Simulation summary

With WC, we obtain for MoSi2-type FeAl2(100) surface (I4/mmm) (8.9 Å slab) (remark: doubtful) a calculated bandgap of 0.00 eV.

With PBE0, we obtain for galena (PbS) (Fm-3m) a calculated bandgap of 1.47 eV. Experiment gives it a band gap of 0.41 eV (direct).

With rev-vdW-DF2, we obtain for IrCuAl2(110) surface (Cmme) (8.7 Å slab) a calculated bandgap of 0.00 eV.

With AM05, we obtain for BaSrHf2O6 (P4/mmm) a calculated bandgap of 3.59 eV.

With DFT-LDA, we obtain for IrNiSi4 (C2/m) a calculated bandgap of 0.00 eV.

Calculations on Al2GaB3N3P3 (P31m) with GGA-PBE yield a calculated bandgap of 1.00 eV.

Calculations on AlBN2(010) surface (Pmc21) (5.0 Å slab) with HSE yield a calculated bandgap of 2.98 eV.

With PBE+D4, we obtain for Mg2ZnSi2(001) surface (P2/c) (16.7 Å slab) a calculated bandgap of 0.00 eV.

Calculations on SrAl4 (I4/mmm) with RPBE yield a calculated bandgap of 0.00 eV.

With r²SCAN, we obtain for WHfO4 (Pmmm) a calculated bandgap of 0.00 eV.

Calculations on a freestanding sheet of TiSnPtSe6 (Cm) (1-layer slab) with DFT-LDA yield a calculated bandgap of 0.40 eV.

With GGA-PBEsol, we obtain for Ca3MnO4(010) surface (C2/m) (5.0 Å slab) a calculated bandgap of 0.00 eV.